CsTa12Ge3C6Se6 (P-62m)
functional: r²SCAN
density: 9.88 g cm⁻³
energy above the lowest-energy combination of other phases: -8 meV/atom
cohesive energy: 6.81 eV/atom
total density of states (TDOS) at EF: 0.26 per eV per atom

Ir3Cu2Ga7 (R3m), no spin
functional: r²SCAN
formation enthalpy: -0.35 eV/atom

NbF4 (I4/mmm)
functional: r²SCAN+rVV10
calculated band gap: 0.94 eV

BaTaNiSe3 (Cmcm)
functional: r²SCAN+rVV10
mean atomic volume: 21.9 Å^3/atom

VAsO4 (P21/m)
functional: r²SCAN
net magnetization: 0.00 μB per atom

Zr3Co11Cd2B2 (R-3m)
functional: r²SCAN
maximum local magnetic moment: 1.74 μB
magnetization: 0.00 T
magnitude of the spin polarization at the Fermi level: 0.00 %
FM stabilisation energy against the most favourable competing order: -26 meV per magnetic atom

Ti2IrIn (I4/mmm)
functional: r²SCAN
remark: the magnetic order is undecided
net magnetization: 0.00 μB per atom

Ba3MgCdSb2Te2 (R3m)
functional: r²SCAN+rVV10
mean atomic volume: 36.9 Å^3/atom